First-principles data

r2SCAN+rVV10 and r2SCAN run on CdAlBiTe in #160 finished: 11 component of the elastic stiffness tensor in Voigt notation = 73.3 GPa, 12 component of the elastic stiffness tensor in Voigt notation = 30.4 GPa, 13 component of the elastic stiffness tensor in Voigt notation = 26.9 GPa, 33 component of the elastic stiffness tensor in Voigt notation = 84.1 GPa, 44 component of the elastic stiffness tensor in Voigt notation = 16.7 GPa, 14 component of the elastic stiffness tensor in Voigt notation = -6.2 GPa
r2SCAN run on Bi2GeO5 in #8 finished: 11 component of the elastic stiffness tensor in Voigt notation = 91.6 GPa, 12 component of the elastic stiffness tensor in Voigt notation = 48.9 GPa, 13 component of the elastic stiffness tensor in Voigt notation = 39.0 GPa, 22 component of the elastic stiffness tensor in Voigt notation = 110 GPa, 23 component of the elastic stiffness tensor in Voigt notation = 35.8 GPa, 33 component of the elastic stiffness tensor in Voigt notation = 57.8 GPa
r2SCAN+rVV10 and r2SCAN run on CdBeTe2 in Pmc21 finished: 44 component of the elastic stiffness tensor in Voigt notation = 20.1 GPa, 55 component of the elastic stiffness tensor in Voigt notation = 18.6 GPa, 66 component of the elastic stiffness tensor in Voigt notation = 19.5 GPa
r2SCAN+rVV10 and r2SCAN run on Cu2WTe4 in I-42m finished: 11 component of the elastic stiffness tensor in Voigt notation = 69.5 GPa, 12 component of the elastic stiffness tensor in Voigt notation = 15.2 GPa, 13 component of the elastic stiffness tensor in Voigt notation = 12.0 GPa, 33 component of the elastic stiffness tensor in Voigt notation = 33.1 GPa, 44 component of the elastic stiffness tensor in Voigt notation = 12.9 GPa, 66 component of the elastic stiffness tensor in Voigt notation = 25.7 GPa